First-principles data

## α-cristobalite SiO₂(101) surface with 4.9 single silanol groups/nm², reaction Sn-O-H* + SiH3(NiPr2) → Sn-O-SiH3* + HNiPr2 (next cycle's ligand exchange; following O-H* + SnCl4 → O-SnCl3* + HCl and then O-SnCl3* + H2O → O-SnCl2(OH)* + HCl and then O-SnCl2(OH)* + H2O → O-SnCl(OH)2* + HCl and then O-SnCl(OH)2* + H2O → O-Sn(OH)3* + HCl; the grafted Sn is bonded to one O and one OH of the surface), A_cell = 1.63 nm²
r2SCAN+rVV10 results
remark: this method missed its lab check on barriers; a barrierless path may exist; other bonds change too; the starting surface has a lower form
backward activation energy from the adsorbed product complex: 1.35 eV
overall energy barrier including desorption (largest rise from any state to a subsequent one): 0.87 eV

## Si(110):H (1 H per top Si), etch step (*Si)SiF3 + HCl(g) → *SiH + SiClF3(g) (HCl breaking the last Si-Si back bond; once the site has reacted with 2 HF), A_cell = 1.25 nm²
r2SCAN+rVV10 results
remark: this method missed its lab check on barriers; a lower path may exist; may include the relief of strain in an etched pit
backward barrier from the surface-bound products: 4.83 eV